Simulation summary

Within r²SCAN, the (0 1 0) face of monoclinic molybdenum ruthenium germanide (MoRuGe$_4$) (P2$_1$/m) (7.0 Å slab) is found to have a work function of 4.62 eV.
A phosphorus-on-germanium substitution in kesterite Cu2ZnGeS4 (I-4, #82) (1/5 substitution) was studied in PBEsol (remark: doubtful: the moment doesn't fit the electron count, so bands are partly filled on this k-mesh), where its net spin magnetisation per cell equals 0.629 Bohr magnetons and its largest on-site spin moment equals 0.084 Bohr magnetons.